compound & system & method & remark & quadrupole coupling C_Q of ¹¹⁵In [MHz] \\
\hline
amorphous form of InGaZnO$_{4}$ & In atom (bonded to 6 O; 2.80 Å from the defect) at interstitial H (charge +1; as a hydroxyl; nearest metals Zn at 2.3 Å, Zn at 2.3 Å, Zn at 2.6 Å, Zn at 2.6 Å and In at 2.8 Å) & HSE06 on r2SCAN geometries & such values missed their lab check, which had only other elements; a learned potential made the glass & -148 \\